crystal	space group	system	functional	result	experiment
Mn₃Sb₅O₉I₃	#2	-	r2SCAN+U+rVV10	volume per atom 20.2 Å3/atom	-
La₃Mg₄Ga₄	#71	-	DFT-r2SCAN	ε1 at 633 nm 1.6; optical dielectric constant (imaginary part, 633 nm) 30	-
RbZnSbTe₃	#63	-	r2SCAN+rVV10	density of states at the Fermi energy including spin-orbit interaction 0.03 per eV per atom	-
RbTlIn₂I₆	#146	-	r2SCAN+rVV10	occupied In 5s band centre relative to the VBM -4.11 eV; 5p orbital population per In atom (occupied states) 1.4; 5p orbital population per I atom (occupied states) 5.3; occupied I 5p band centre relative to the VBM -2.17 eV	-
NaCmTiO₄	#129	-	DFT-r2SCAN	separation of the two highest valence bands in the VBM spin channel 0.25 eV	-
Cs₂GeTe₃	#12	-	r2SCAN+rVV10	mean Bader basin volume V_Bader of Cs 41.5 Å^3; mean Bader basin volume V_Bader of Ge 20.6 Å^3; mean Bader basin volume V_Bader of Te 53.4 Å^3	-
YScFe₄	#216	-	DFT-r2SCAN	ε2^inter(3 eV) 14; ε2^inter(5 eV) 6.8	-
PbYb₂Se₄	#62	-	DFT-HSE06	largest sphere-integrated Yb moment magnitude 0.96 Bohr magnetons	-
La₃Mg₃IrPt₂	#189	-	DFT-r2SCAN	CIELAB lightness L* 76; a* 8; CIE 1976 b* coordinate 10; colour coordinate C* (CIELAB) 13	-
Sc₃Ni₂Cu₂	#12	-	DFT-r2SCAN	theoretical band gap 0.00 eV	-
K₄CuAuSb₂	#12	-	r2SCAN with spin–orbit coupling	valence-band spin splitting Δv 0.00 meV; valence-band spin-splitting coefficient α 0.00 eV Å; conduction-band spin splitting 0.00 meV; coefficient α of the linear-in-k spin splitting in the conduction band 0.00 eV Å	-
TiPdP	#189	-	DFT-r2SCAN	total magnetic moment per atom 0.21 μB per atom	-
YCo5	P6/mmm	-	DFT-r2SCAN	average partial charge on yttrium by Bader partitioning 1.67 e; average partial charge on cobalt by Bader partitioning -0.33 e	-
C15 Laves phase CeRh₂	-	-	DFT-r2SCAN	ε1 at 633 nm -6.4; optical dielectric constant (imaginary part, 633 nm) 29	-
La2Pt3In5	Cmc21	-	DFT-r2SCAN	mean Bader basin volume V_Bader of La 21.9 Å^3; mean Bader basin volume V_Bader of Pt 26.5 Å^3; mean Bader basin volume V_Bader of In 21.0 Å^3	-
RbCeCoSe3	Cmcm	-	r2SCAN+rVV10	volume per atom 28.8 Å3/atom	-
C16H20Cl2FeMnN6O2	P-1	-	r2SCAN+rVV10	stiffness matrix element C24 -0.7 GPa; stiffness matrix element C25 0.3 GPa; stiffness matrix element C26 0.9 GPa; stiffness matrix element C34 2.9 GPa; stiffness matrix element C35 0.3 GPa; stiffness matrix element C36 -1.3 GPa	-
Fe2MnGa	I4/mmm	-	DFT-r2SCAN	reflectivity (450 nm) 55 %; reflectivity (550 nm) 55 %; reflectivity (633 nm) 59 %; reflectivity (650 nm) 58 %	-
LiTaO₃ (lithium metatantalate)	#127	-	r2SCAN shifted to the HSE06 gap	zero-frequency electronic refractive index 2.10; electronic part of the relative permittivity (εel) 4.39; n at 589 nm 2.16; long-wavelength birefringence 0.008; refractive-index anisotropy at 589 nm 0.010; Abbe number 25	LiTaO3 (R3c): refractive index 2.18, electronic permittivity 4.73 (single crystal, at 500 nm, in the basal plane, square of index near 500 nm, not long-wavelength limit), size of the birefringence 0.006 (single crystal, at 589 nm)
Mg₁₄NiCrO₁₆	#47	-	r2SCAN+U	me*[100] 1.2 m_0; me*[001] 6.3 m_0; electron effective mass me* along the b direction 17 m_0	-
SnSb₃Te₆	#8	-	r2SCAN+rVV10	volume per atom 32.5 Å3/atom	-
C8H24Cl2N2O	C2/c	-	r2SCAN+rVV10	E_hull 53 meV per atom; atomization energy per atom 3.97 eV atom⁻¹; ρ 1.26 g cm⁻³	-
Rb2LaCeTe4	P2/m	-	r2SCAN+rVV10	E_hull 0.0 meV per atom; atomization energy per atom 4.24 eV atom⁻¹; ρ 4.97 g cm⁻³; formation energy with SOC -1.698 eV atom⁻¹	-
ScRu2GaC	Cmcm	-	DFT-r2SCAN	Fermi-level DOS projected onto Sc 3d orbitals (per eV per Sc atom) 0.33; Fermi-level DOS projected onto Ru 4d orbitals (per eV per Ru atom) 0.62; Fermi-level DOS projected onto Ga 4s orbitals (per eV per Ga atom) 0.035; Fermi-level DOS projected onto Ga 4p orbitals (per eV per Ga atom) 0.19; Fermi-level DOS projected onto C 2p orbitals (per eV per C atom) 0.15	-
CsLuZnS₃	#63	-	r2SCAN+rVV10 shifted to the HSE06 gap	threshold energy for direct absorption of 1 per micrometer 3.80 eV; theoretical E_onset − Eg 0.13 eV; threshold energy for direct absorption of 10 per micrometer 4.55 eV; absorption coefficient at 589 nm from direct transitions 0.00 per μm; ideal solar cell efficiency for a 0.5 μm thick absorber with direct absorption only 0.3 %	-
ZrRu₂	#227	99Ru Mössbauer spectrum	DFT-r2SCAN	δIS (Ru, rel. to Ru metal) 0.17 mm/s	-
In₂ZrI₄Cl₂	#12	-	r2SCAN+rVV10	Vzz(Cl) 4.30 ×10²¹ V/m²; η of the EFG at Cl 0.22; magnitude of the Cl quadrupole coupling constant 8.49 MHz; highest Cl NQR frequency 4.28 MHz	-
Cs2CrCl5·4H2O	C2/c	-	r2SCAN+U	stiffness matrix element C11 19.9 GPa; stiffness matrix element C12 10.2 GPa; stiffness matrix element C13 7.8 GPa; stiffness matrix element C22 27.2 GPa; stiffness matrix element C23 12.1 GPa; stiffness matrix element C33 27.0 GPa	-
BaNiO3-type barium titanium trisulfide	-	-	HSE06 with spin–orbit coupling	largest eigenvalue of the hole effective mass tensor 1.2 m_0; mh* (DOS) 0.76 m_0; 300 K effective density of valence-band states NV 1.7e+19 per cm³	-
Sr₂Zn₄Ge₃Si	#115	-	DFT-r2SCAN	worst-axis ρ0λ 119 ×10⁻¹⁶ Ω m²	-
Zr₂PtAl₂	#127	-	DFT-r2SCAN	Drude plasma energy ħΩ_p 1.99 eV; vF,rms 2.83 ×10⁵ m/s; bulk resistivity × electron mean free path 39.7 ×10⁻¹⁶ Ω m²; ωp,min 1.77 eV; maximum Drude plasma frequency 2.36 eV; resistivity–mean free path product along the best axis 31.7 ×10⁻¹⁶ Ω m²	-
SrIn₂Se₄	#97	-	r2SCAN+rVV10	magnitude of the In quadrupole coupling constant 56.2 MHz; highest In NQR frequency 9.12 MHz; Vzz(Se) -22.8 ×10²¹ V/m²; η of the EFG at Se 0.17	-